Simulation summary

Formula; Symmetry; System; Theory; Calculated band gap [eV]
Ge4 Ir1 Ni4 Pd1 Si2; I4mm, No. 107; +2.4% biaxial strain parallel to (100), zero out-of-plane strain; SOGGA; 0.0